Simulation summary

1. m-HfO2, (Sc_Hf + Sc_Hf) complex, charge -1, spin 1/2, about C1 symmetry, nucleus: O with 2 Hf at 2.02 to 2.11 Å and 1 Sc at 2.06 Å, 2.77 Å from the atom with the most spin: HSE06 (remark: this charge is never the stable one) principal ¹⁷O hyperfine value (smallest in size) -0.59 MHz, principal ¹⁷O hyperfine value (middle in size) -0.77 MHz, principal ¹⁷O hyperfine value (largest in size) -15.6 MHz, core-polarization part of the isotropic ¹⁷O hyperfine coupling 4.00 MHz
2. Ge(100)-(2×1), with one H on each dimer atom, surface Ge atom (bonded to 3 Ge, and to Ti of the adsorbate; 0.2 Å above the adsorbate-free surface's top heavy atom) beside the adsorbed product of the step Ge-H* + Ti(NMe2)4 → Ge-Ti(NMe2)3* + HNMe2, coverage 0.78 per nm²: r²SCAN on r²SCAN+rVV10 geometries (remark: the product may have lower forms) Bader charge of Ge (ground state) -0.28 e, Bader charge of Ge (with the core hole, counting its charge) -0.54 e
3. BiSbTe3 in #10, point defect Sc_Sb, an ordered alloy: DD-RSH-CAM distance from the Sc atom to its nearest neighbour, Te (charge 0) 2.95 Å, displacement of the Sc atom from the lattice site (charge 0) 0.17 Å
4. α-cristobalite SiO2(101) with a single-silanol surface concentration of 4.9 × 10¹⁴ cm⁻², reaction O-SiH3* + AcOH → O-SiH2(OAc)* + H2 (co-reactant's ligand exchange; following O-H* + SiH3(NiPr2) → O-SiH3* + HNiPr2; the grafted Si is bonded to one O of the surface), 1.63 nm² cell: transition-state theory on HSE06-D3(BJ)//r²SCAN+rVV10 with a CCSD(T) cluster correction (remark: r2SCAN+rVV10 missed its lab check on barriers) log10 of the rate of crossing the barrier in s⁻¹ (from the gas at 1 Torr, per free site, 100 °C) -7.4, log10 of the rate of crossing the barrier in s⁻¹ (from the gas at 1 Torr, per free site, 200 °C) -5.9, log10 of the rate of crossing the barrier in s⁻¹ (from the gas at 1 Torr, per free site, 300 °C) -5.0, log10 of the rate of crossing the barrier in s⁻¹ (from the gas at 1 Torr, per free site, 400 °C) -4.3, log10 of the rate constant of crossing the barrier in s⁻¹ (from the adsorbed state, 100 °C) -6.1, log10 of the rate constant of crossing the barrier in s⁻¹ (from the adsorbed state, 200 °C) -2.5
5. wurtzite GaN, (Mn_Ga + Ge_Ga) complex, net spin 4 μB at charge +1 and 5 μB at charge 0: DD-r²SCAN (remark: such values missed their lab check) emission width at 0 K (electron capture at charge +1) 0.51 eV, emission width at 0 K (hole capture at charge 0) 0.43 eV
6. unfunctionalized (10-10) face of ZnO in the wurtzite structure, surface O atom (bonded to 2 Zn, and to Si of the adsorbate; 0.1 Å below the adsorbate-free surface's top heavy atom) beside the adsorbed product of the step SiCl3* → SiCl2* + Cl* (earlier: Si2Cl6 dissociates at its bond to SiCl3; SiCl3 = trichlorosilyl), coverage 0.75 per nm²: r²SCAN on r²SCAN+rVV10 geometries (remark: the product may have lower forms) Bader charge of O (ground state) -1.49 e, Bader charge of O (with the core hole, counting its charge) -0.90 e
7. gaseous Mg(thd), name: (2,2,6,6-tetramethyl-3,5-heptanedionato)magnesium: binary-encounter-Bethe (BEB) theory on G0W0 levels//ωB97X-D3(BJ) (remark: this method missed its lab check) peak total electron-impact ionization cross section 35.8 Å²
8. additional rhodium atom in the amorphous LaAlO3 matrix, charge +3, Fermi level at mid-gap, mean over cells' lowest sites: PBEsol on r²SCAN geometries (remark: not checked against measurements; a learned potential made the glass) solution energy (against bulk Rh) 3.45 eV, solution energy (against a free Rh atom) -3.22 eV
9. 4H-SiC, vanadium incorporated on the Si sublattice adjacent to Al incorporated on the Si sublattice, 4H polytype, charge -1, spin 1/2, on the hexagonal site of Si and the quasi-cubic site of Si, about Cs symmetry, nucleus: Si with 4 C at 1.85 to 1.90 Å, 3.11 Å from the atom with the most spin, mean of 2 alike: PBEsol on HSE06 geometries (remark: the isotropic part lacks core polarization) isotropic ²⁹Si hyperfine coupling a -31.8 MHz, axial ²⁹Si hyperfine coupling b (A∥ = a + 2b) -1.93 MHz
10. zircon-type ZrSiO4, (V_O + La_Zr) complex, charge -2, spin 1/2, about Cs symmetry, nucleus: O with 1 Si at 1.60 Å, 1 Zr at 2.15 Å and 1 La at 2.39 Å, 2.15 Å from the atom with the most spin: HSE06 isotropic ¹⁷O hyperfine coupling a 6.78 MHz, axial ¹⁷O hyperfine coupling b (A∥ = a + 2b) -1.71 MHz, quadrupole coupling eQVzz/h of ¹⁷O -3.55 MHz, field-gradient asymmetry η 0.20, net spin on the atom (in its Voronoi cell) 0.046 electrons, net s spin on the atom (in its PAW sphere) -0.001 electrons
11. zinc-blende ZnS, point defect Ta_Zn, with the pure elements as reservoirs: r²SCAN with HSE06 band edges (remark: not checked against measurements) formation energy with Fermi level in mid gap 2.04 eV, most stable charge with Fermi level in mid gap 1 e
12. α-Al2O3, point defect Ca_Al, charge 0, spin 1/2, about C1 symmetry, nucleus: O with 3 Al at 1.86 to 1.96 Å, 1 O at 2.12 Å and 1 Ca at 2.15 Å, with the most spin: r²SCAN on HSE06 geometries (remark: in a test radical the isotropic part was over 25% off the all-electron value) isotropic ¹⁷O hyperfine coupling a -83.7 MHz, axial ¹⁷O hyperfine coupling b (A∥ = a + 2b) -71.4 MHz
13. rhombohedral LaAlO3 in #167, point defect Pb_Al: r2SCAN distance from the Pb atom to its nearest neighbour, O (charge +1) 2.07 Å, displacement of the Pb atom from the lattice site (charge +1) 0.00 Å, distance from the Pb atom to its nearest neighbour, O (charge -1) 2.22 Å, displacement of the Pb atom from the lattice site (charge -1) 0.36 Å
14. first transition state in the aqueous cleavage of the Si-Si bond of Si(OH)3-Si(SiH3)2GeH3 (a cluster model of SiGe) by F⁻, 3 further explicit waters, etchant at 1 mol/L, associative path; at this point: Si-F forms: ωB97M-V/SMD//B3LYP-D4 Si-Si Wiberg bond order (bond to the leaving group) 0.84, intrinsic atomic orbital charge on the central Si 1.59 e, intrinsic atomic orbital charge on the leaving Si -0.23 e, Si-F Wiberg bond order (forming bond) 0.20
15. Si4O5N2/Si(001), N vacancy (charge 0; spin moment 1 μB; 3.0 Å into the amorphous Si4O5N2 from the interface; nearest its centre are O at 0.2 Å, Si at 1.6 Å and Si at 1.8 Å) in a stack: PBEsol on HSE06 geometries (remark: atoms' shifts narrowly missed their lab check; one small model of the interface; atoms move off their sites) initial-state O 1s binding-energy shift caused by the defect (one atom 3.1 Å from the defect's centre) -0.01 eV, initial-state Si 2p binding-energy shift caused by the defect (one atom 3.1 Å from the defect's centre) 0.17 eV, initial-state O 1s binding-energy shift caused by the defect (one atom 3.2 Å from the defect's centre) 0.05 eV, initial-state Si 2p binding-energy shift caused by the defect (one atom 3.2 Å from the defect's centre) -0.10 eV
16. β-Si3N4, (Hf_Si + C_Si) complex, charge -3, spin 1/2, about C1 symmetry: HSE06 net spin on all the C atoms 0.52 electrons, net spin on all the Hf atoms 0.06 electrons, net spin on all the N atoms 0.30 electrons, net spin on all the Si atoms 0.12 electrons
17. amorphous In-Ga-Zn-O (In:Ga:Zn = 4:1:1), O atom (neighbours Ga at 1.82 Å (which has 4 O), In at 2.08 Å (5 O), In at 2.11 Å (4 O); 2.57 Å from the defect) at an O vacancy (charge 0; the missing O was bonded to 2 In and 1 Ga; nearest metals In at 1.3 Å, In at 1.9 Å, Ga at 2.6 Å, Zn at 3.1 Å and In at 3.9 Å), 1 eV broadening, energy scale calibrated to ZnO's measured peak: r²SCAN with a full core hole (remark: not checked against measurements; a learned potential made the glass) peak cross-section of the O K-edge absorption (1st of 4 peaks) 0.75 Mb, peak cross-section of the O K-edge absorption (2nd of 4 peaks) 0.92 Mb, peak cross-section of the O K-edge absorption (3rd of 4 peaks) 0.92 Mb, peak cross-section of the O K-edge absorption (4th of 4 peaks) 0.89 Mb
18. amorphous In-Ga-Zn-O (In:Ga:Zn = 3:2:1), O atom (bonded to 2 In and 1 Zn; 2.55 Å from the defect) at an O vacancy (charge 0; the missing O was bonded to 1 Ga and 3 Zn; nearest metals Zn at 1.6 Å, Ga at 1.7 Å, Zn at 2.3 Å, Zn at 2.5 Å and In at 3.2 Å): r2SCAN (remark: not checked against measurements; a learned potential made the glass; with the core hole its sign may differ) initial-state O 1s binding-energy shift (relative to its element's mean in the defect-free film) -0.70 eV, initial-state O 1s binding-energy shift (relative to the same atom without the defect) 0.11 eV
19. a-In-Ga-O (cation ratio In:Ga = 1:5), O atom (bonded to 1 In and 2 Ga; 2.61 Å from the defect) at interstitial H (charge -1; as H on metal; nearest metals Ga at 1.6 Å, In at 2.1 Å, Ga at 3.0 Å, Ga at 3.0 Å and Ga at 3.3 Å): r2SCAN (remark: not checked against measurements; a learned potential made the glass; usually not the lowest form at this charge; without the cell's charged background, about 0.2 eV higher per unit of positive charge; with the core hole its sign may differ) initial-state O 1s binding-energy shift (relative to its element's mean in the defect-free film) -0.40 eV, initial-state O 1s binding-energy shift (relative to the same atom without the defect) 0.03 eV
20. baddeleyite (ZrO2), (Ti_Zr + La_Zr) complex, charge 0, spin 1/2, about C1 symmetry, nucleus: O with 1 Ti at 1.89 Å, 1 Zr at 2.14 Å, 1 O at 2.16 Å and 1 La at 2.50 Å, 2.16 Å from the atom with the most spin: HSE06 (remark: a lower, rearranged state exists) net p spin on the atom (in its PAW sphere) 0.280 electrons
21. Si(111), with one H on each top Si atom, then modified (H replaced by I: 0.9 per nm²), recoil ejection of SiI from the surface, kick along the outward normal to the group SiI as a whole, which has 3 Si-Si bonds to the surface and whose Si lies 2.49 Å below the highest atom, 1.15 nm² cell at 0 K, one trajectory after a recoil of 30.81 eV: r²SCAN molecular dynamics magnetic moment within the SiI's atomic spheres (at 8.57 fs) 0.00 μB, magnetic moment within the SiI's atomic spheres (at 17.36 fs) 0.00 μB, magnetic moment within the SiI's atomic spheres (at 26.26 fs) 0.22 μB, magnetic moment within the SiI's atomic spheres (at 35.29 fs) 0.22 μB, magnetic moment within the SiI's atomic spheres (at 44.46 fs) 0.15 μB, magnetic moment within the SiI's atomic spheres (at 53.79 fs) 0.16 μB
22. wurtzite AlN in #186, point defect Ti_Al, charge -1, spin 1, about C3v symmetry, nucleus: Al with 4 N at 1.89 to 1.93 Å, 4.73 Å from the atom with the most spin: r²SCAN on HSE06 geometries (remark: the isotropic part lacks core polarization) isotropic ²⁷Al hyperfine coupling a -0.39 MHz, axial ²⁷Al hyperfine coupling b (A∥ = a + 2b) 0.09 MHz
23. HfZrO4 in #7, (Y_Zr + Ti_Hf) complex, polar orthorhombic phase, Hf and Zr in alternate (001) planes, charge 0, spin 1/2, about C1 symmetry: PBEsol on HSE06 geometries (remark: a lower, rearranged state exists) net spin on all the Hf atoms 0.00 electrons, net spin on all the O atoms 1.04 electrons, net spin on all the Ti atoms -0.03 electrons, net spin on all the Y atoms 0.00 electrons, net spin on all the Zr atoms -0.01 electrons
24. Co(EtCp)2 adsorbed on Si-terminated CoSi2(111) precovered with 4.0 CH3 per nm², 1.49 nm² cell: r²SCAN+rVV10//rev-vdW-DF2 (remark: the same calculation in rev-vdW-DF2 missed its lab check on clean surfaces; includes a transfer of charge that depends on the cell, and is probably overstated) adsorption energy (negative if bound) -1.04 eV, change in adsorption energy from the clean surface (positive if weaker) 0.92 eV